Simulation summary

## Si vacancy near the SiO₂/Si(111) interface, 4.0 Å into the Si from interface 1, at a site bonded to 4 Si
HISS results
remark: one site in one model; shallow levels aren't counted; a nearby site is lower; a lower state of another sort isn't counted
stable charge with the Fermi level at the VBM of Si: 1 e
stable charge with the Fermi level at the CBM of Si: -1 e

## Si vacancy near the interface in a HfO₂/SiO₂/Si(110) stack, 2.7 Å into the Si from interface 4, the lower (110) face of Si against SiO2, at a site bonded to 4 Si
HISS results
remark: one site in one model; shallow levels aren't counted; a nearby site is lower; a lower state of another sort isn't counted
stable charge with the Fermi level at the VBM of Si: 2 e
stable charge with the Fermi level at the CBM of Si: -1 e